Simulation summary

At the PBEsol level, the (110) surface plane of FeCo2Pt5Ni2 (P4/mmm) (5.7 Å film) shows a work function of 5.3 eV.
At the r2SCAN+rVV10 level, Hf2FePdCu2Al2 (Pmm2) shows a near-Fermi-level density of states (DOS, window half-width ≈ 0.4 eV) of 0.430 states/eV per atom and a largest single-site spin moment (m_max) of 1.961 μ_B.
According to PBEsol+U, LiLa2FeO6 (R-3) (remark: not the ground state) has a largest single-site spin moment (m_max) of 2.647 μ_B.
At the HSE06 level, neutral S on the P site in Cs2NiP2S6 (P2_1/c) (44-atom cell, from the pure elements) shows a defect formation energy of 3.3 eV.
At the MS1 level, ordered Sc2Hf0.5Ti0.5NbGe2 (I-42m) (remark: doubtful: it includes the strain energy of another functional's geometry) shows a ΔE_mix vs. P-4m2 Sc2TiNbGe2 and P-4m2 Sc2HfNbGe2 of 5.387 meV/atom.
At the PBEsol level, Br substituting for Te (site 2 of 2) in KZrTe2 (R3m) (1 in 14) (remark: doubtful: the cells may differ in a second way, such as a distortion that only some of them made, so their differences needn't come from the stated change) shows a near-Fermi-level density of states (DOS, window half-width ≈ 0.4 eV) of 0.448 states/eV per atom.
According to HISS, Fe5Co3Pt2 (P4/mmm) has a near-Fermi-level density of states (DOS, window half-width ≈ 0.2 eV) of 0.214 states/eV per atom, a spin polarization around the Fermi energy of -11.77 % and a largest single-site spin moment (m_max) of 3.541 μ_B.
At the PBEsol level, neutral Cu on the As site (4-fold site) in Ca3Cu2Ni2As4 (P-3m1) (33-atom cell, from the pure elements) shows a defect formation energy of 2.6 eV.
At the PBEsol level, the (11-20) surface plane of Rh3Cu (R-3m) (4.0 Å film) shows a calculated E_gap of 0.0 eV.
According to PBEsol, SrCa3MgIn3 (R3m) has a V/N of 29 Å3/atom.
At the HSEsol level, the (110) surface plane of Ti4Ga5Sn (P4/m) (17.9 Å film) (remark: doubtful: it includes the strain energy of another functional's geometry) shows a surface formation energy of 2.2 J/m².
At the OFR2 level, Mg3Au2In (P4/mmm) shows a near-Fermi-level density of states (DOS, window half-width ≈ 0.2 eV) of 0.334 states/eV per atom.
According to rev-vdW-DF2, the (010) surface plane of HfNiP (Pnma) (7.3 Å film) has a near-Fermi-level density of states (DOS, window half-width ≈ 0.2 eV) of 0.836 states/eV per atom.
According to PBEsol, the (001) surface of Zr2CuSi4 (Cmcm) (7.3 Å film) has a work function of 4.3 eV.
At the LDA level, the (110) surface of B2 TiRu (Pm-3m) (6.5 Å film) shows a calculated E_gap of 0.0 eV. In the lab, bulk TiRu (B2, Pm-3m) shows a band gap of 0 eV (a metal, no gap).
According to r2SCAN, substitutional Lu on the Zr site (next to 4 Hf, 4 Zn and 4 Zr) in HfZr4Zn3 (P4/mmm) (1 in 16) (remark: doubtful: it relaxed to a cell whose proportions differ from the given one's by over 8%) has a substitution energy E_sub of 0.1 eV.
According to optB88-vdW, H substituting for O in scheelite-type YVO4 (I41/a) (12.5% H) has a net μ_spin per cell of 1 μ_B and a largest single-site spin moment (m_max) of 0.869 μ_B.
At the LDA level, a sheet of ZrSnSe4 (Imm2) (1 layer) (remark: doubtful) shows a valence band maximum below the vacuum level of 5.6 eV.
According to LDA, ordered Cd0.2Hg0.8Se0.8Te0.2 (I-4m2) has a calculated E_gap of 0.0 eV.
According to r2SCAN+D3(BJ), ordered Cd0.375Hg0.625O (P1) has a V/N of 15 Å3/atom.
According to GAM, a neutral Ta-site vacancy in TaMnRuGa (F-43m) (32-atom cell, from the pure elements) (remark: doubtful: it includes the strain energy of another functional's geometry) has a defect formation energy of 1.7 eV.
At the r2SCAN level, Y2TiPd9 (P4/mmm) shows a near-Fermi-level density of states (DOS, window half-width ≈ 0.4 eV) of 0.432 states/eV per atom.
At the r2SCAN+SOC level, substitutional In on the Sc site (next to 3 Sb, 2 Sc and 3 Te) in Sc10Sb3Te3 (P-62m) (1 in 20) shows a near-Fermi-level density of states (DOS, window half-width ≈ 0.4 eV) of 0.746 states/eV per atom.
At the HSE06 level, a neutral O-site vacancy (next to 1 Ge) in Mg2Sn2GeO8 (C2/m) (26-atom cell) shows an average nearest-neighbor outward relaxation at the defect site of -0.136 angstrom and a maximum atomic displacement in the host lattice of 0.147 angstrom.
According to r2SCAN, substitutional C on the N site (site 3 of 4) in ordered Hf0.875Zr0.125N (P-1) (1 in 16) has an a-axis length of 3.210 angstrom, a unit-cell edge length b of 7.179 angstrom, a c-axis length of 8.501 angstrom, an average distance from the impurity site to the 6 nearest atoms of 2.248 angstrom and a volumetric strain based on volume per atom of 0.511 %.
According to PBEsol, a neutral Y-site vacancy in YPt3Ga4 (P4/mmm) (32-atom cell, from the pure elements) has a defect formation energy of 4.4 eV.
At the LDA level, Ba3Al2GeSi (Imm2) shows a calculated E_gap of 0.0 eV.
According to HSE06, the (010) surface of IrGa2O6 (Pnnm) (10.3 Å film) has a calculated E_gap of 0.0 eV.
At the PBEsol+D3(BJ) level, a neutral H-site vacancy (site 2 of 2) in Cs5H4Br (C2/m) (30-atom cell) shows a net μ_spin per cell of 0.995 μ_B and a largest single-site spin moment (m_max) of 0.143 μ_B.
At the r2SCAN level, the (11-20) surface plane of NiCu4Al2 (R3m) (6.6 Å film) shows a calculated E_gap of 0.0 eV.
At the PBEsol level, HfPd8Al2 (Immm) shows a V/N of 15 Å3/atom.
According to r2SCAN+D3(BJ), substitutional Cl on the N site in rock-salt YN (Fm-3m) (1 in 16) has a calculated widest band gap in the vicinity of the Fermi level of 0.505 eV and a calculated gap between the highest occupied and lowest unoccupied levels of 0.000 eV. Experiment gives undoped YN (Fm-3m) a band gap of 1.5 eV.